{"compound": "Mn2ScCaGe2", "space_group": "No. 164", "system": "magnetic moments in a 120° spiral", "method": "AM05", "magnetic moment [μB/atom]": 0.00}
{"compound": "Au6NiCoMn", "space_group": "No. 8", "method": "HSE06", "remark": "doubtful: it includes the strain energy of another functional's geometry", "formation energy [eV/atom]": -0.15}
{"compound": "PbFeBa2O6", "space_group": "No. 225", "method": "PBEsol", "remark": "not the ground state", "density of states within about 0.2 eV of the Fermi level [states/eV per atom]": 0.124, "spin polarisation near the Fermi level [%]": -31.86, "shear modulus (Hill average) [GPa]": 72.05, "Young's modulus (Hill average) [GPa]": 183.5, "largest spin moment on one atom [μB]": 2.574, "Poisson's ratio (Hill average)": 0.274}
{"compound": "Ca2Sr2Sb2Se", "space_group": "No. 139", "method": "HSE06", "formation energy [eV/atom]": -1.36}
{"compound": "CoMnSi", "space_group": "No. 189", "expt.": "CoMnSi (TiNiSi type, Pnma): ordered moment 3 μB (for Mn, approximate)", "method": "OFR2", "density of states within about 0.2 eV of the Fermi level [states/eV per atom]": 0.593, "spin polarisation near the Fermi level [%]": -13.27, "largest spin moment on one atom [μB]": 3.005}
{"compound": "HfBaN2O8", "space_group": "No. 147", "method": "MACE-MPA-0 (machine-learned potential)", "shear modulus (Hill average) [GPa]": 35.56, "Young's modulus (Hill average) [GPa]": 86.92, "elastic constant C11 [GPa]": 101.4, "elastic constant C12 [GPa]": 14.58, "elastic constant C13 [GPa]": 31.66, "elastic constant C33 [GPa]": 114.8}
{"compound": "AlNiPdHf", "space_group": "No. 164", "method": "LDA", "formation energy [eV/atom]": -0.76}
{"compound": "wolframite-type ScTaO4", "space_group": "P2/c", "system": "+2.4% uniaxial strain along [010]", "method": "vdW-DF-C09", "calculated smallest direct gap [eV]": 4.014}
{"compound": "Ni3Pt2Si4", "space_group": "No. 156", "method": "r²SCAN+rVV10", "formation energy [eV/atom]": -0.35}
{"compound": "ordered Ge1.5Si1.5C", "space_group": "No. 25", "system": "ε_[001] = -3.6%, uniaxial", "method": "HSE06", "calculated band gap [eV]": 0.46}
{"compound": "ordered TiP0.5Sb0.5", "space_group": "No. 194", "method": "HSE06", "density of states within about 0.2 eV of the Fermi level [states/eV per atom]": 0.273}
{"compound": "ZnCu2O4", "space_group": "No. 227", "method": "LDA", "density of states within about 0.4 eV of the Fermi level [states/eV per atom]": 0.714, "spin polarisation near the Fermi level [%]": 4.51, "largest spin moment on one atom [μB]": 0.627}
{"compound": "KCr2F7", "space_group": "Cmmm", "method": "PET-OMat-S (machine-learned potential)", "remark": "not the ground state", "volume [Å³/atom]": 13.6}
{"compound": "Mn2PbAl", "space_group": "P4/mmm", "method": "MACE-MPA-0 (machine-learned potential)", "remark": "doubtful: it relaxed to a cell whose proportions differ from the given one's by over 8%", "elastic constant C44 [GPa]": 7.35, "Poisson's ratio (Hill average)": 0.421, "longitudinal speed of sound in a polycrystal [km/s]": 3.220, "transverse speed of sound in a polycrystal [km/s]": 1.191, "elastic Debye temperature [K]": 154.9}
{"compound": "MoVN2", "space_group": "No. 51", "method": "PBEsol", "density of states within about 0.2 eV of the Fermi level [states/eV per atom]": 0.481}
{"compound": "SnGe3Si10", "space_group": "R3m", "method": "PET-MAD-S 1.6 (machine-learned potential)", "shear modulus (Hill average) [GPa]": 47.70, "Young's modulus (Hill average) [GPa]": 119.1, "elastic constant C11 [GPa]": 148.6, "elastic constant C12 [GPa]": 47.81, "elastic constant C13 [GPa]": 38.58, "elastic constant C33 [GPa]": 164.5}